First-principles data

With DFT-r2SCAN, we obtain for Sc8RuAg2 (C2/m) a ΔHf of -0.25 eV/atom.

Calculations on Ge3IrLa (I4mm, no. 107) with DFT-r2SCAN yield a ΔHf of -0.78 eV/atom.